Simulation summary

According to PBEsol, the Ru-Sn compound RuSn2 [I4/mcm] has a DOS within ~0.4 eV of EF of 0.651 states/eV per atom. At the r2SCAN+D3(BJ) level, HfTi4S3Se7 [P3m1] shows a DOS within ~0.4 eV of EF of 0.284 states/eV per atom. According to r2SCAN+SOC, 1T-PdTe2 has a DOS within ~0.4 eV of EF of 0.473 states/eV per atom. At the HSEsol level, the iridium nickel silicide Ir3NiSi2 [P-4m2] shows a DOS within ~0.4 eV of EF of 0.387 states/eV per atom. According to LDA, the palladium platinum sulfide PdPtS4 [P2/m] has a DOS within ~0.4 eV of EF of 0.230 states/eV per atom. At the PBEsol level, the zirconium phosphide Zr2P [P4/nmm] shows a DOS within ~0.4 eV of EF of 0.584 states/eV per atom and an ω_max(Γ) of the simulation cell of 335.1 cm-1. According to N12, AlB2-type TiB2 [P6/mmm] has a DOS within ~0.4 eV of EF of 0.144 states/eV per atom, an unscreened plasma energy averaged over polarisation directions of 3.497 eV, a Drude ħω_p (ab-plane component) of 3.601 eV, a ρ × λ (directional average) of 23.09 10⁻¹⁶ Ω m², a (ρλ)_ab of 21.29 10⁻¹⁶ Ω m² and a bulk resistivity × MFP, c direction of 27.79 10⁻¹⁶ Ω m². At the LDA level, PtSSe [P3m1] (at 6 GPa) shows a DOS within ~0.4 eV of EF of 0.237 states/eV per atom. According to HSE06, the Sc-Ni-Ru-Ir compound Sc6NiRu2Ir3 [C2/m] (+3% uniaxial deformation along [010]) has a DOS within ~0.4 eV of EF of 0.282 states/eV per atom, an elastic strain energy of 10.51 meV/atom and a uniaxial normal stress (compression negative) of 6.788 GPa. According to rev-vdW-DF2, WTi3SSe7 [P3m1] (constrained to the WMo3SSe7 lattice) has a DOS within ~0.4 eV of EF of 0.393 states/eV per atom. According to LAK, the copper aluminum gallium germanide Cu4Al3GaGe4 [I4mm] has a DOS within ~0.4 eV of EF of 0.274 states/eV per atom. At the HISS level, PdAuZn10 [C2/m] shows a DOS within ~0.4 eV of EF of 0.170 states/eV per atom. According to HSEsol, CrAu5 [Cmmm] (-2.25% biaxial strain in the (001) plane) has a DOS within ~0.4 eV of EF of 0.219 states/eV per atom, a maximum local spin moment of 4.034 μ_B, an elastic strain energy of 7.003 meV/atom and a mean in-plane normal stress in the tension-positive convention of -3.126 GPa. At the LDA level, the indium tin antimonide InSnSb [P3m1] shows a DOS within ~0.4 eV of EF of 0.388 states/eV per atom. At the HSE06 level, the Fe-Pd-Pt compound FePd2Pt [Fmmm] shows a DOS within ~0.4 eV of EF of 0.500 states/eV per atom, a spin polarisation of the electronic states near the Fermi level of -45.80 %, an ω_max(Γ) of the simulation cell of 221.9 cm-1 and a maximum local spin moment of 3.772 μ_B. According to PBEsol, the Hf-Zr-Ti-Rh compound Hf6ZrTiRh4 [I4mm] has a DOS within ~0.4 eV of EF of 0.781 states/eV per atom, a Hill shear modulus of 65.17 GPa, a VRH-averaged elastic modulus E of 172.1 GPa, an ω_max(Γ) of the simulation cell of 235.6 cm-1, an alloy formation enthalpy from the P4mm parent compounds Hf3ZrRh2 and Hf3TiRh2 of 6.477 meV/atom and a Poisson's ratio νH in the Hill approximation of 0.320.